Task: estimate the PW91+SOC result for Pt4GeSi3 in Pm, No. 6.
Answer: DOS within ~0.2 eV of E_F 0.248 states/eV per atom